Calculated properties

According to hybrid DFT (HSE06), the neutral Xe interstitial in WMo3Se6Te2 (space group No. 187) (36-atom supercell, elemental reference states) (remark: doubtful: it includes the strain energy of another functional's geometry) has an energy of formation of 3.1 eV. At the DFT (r2SCAN) level, a neutral Ga vacancy (site 1 of 6) in a sheet of Ga6Se5S (36-atom cell, from the pure elements) shows an energy of formation of 3.2 eV. According to DFT (LDA), a neutral Ga-on-P antisite (next to 2 Ga and 2 In) in InGa2P3 (space group P2) (24-atom cell, from the pure elements) (remark: doubtful: it includes the strain energy of another functional's geometry) has an energy of formation of 1.8 eV. At the r²SCAN-L level, a neutral Ag vacancy in ScAgTe2 (space group No. 113) (32-atom supercell, elemental reference states) (remark: doubtful: it includes the strain energy of another functional's geometry) shows an energy of formation of 0.4 eV.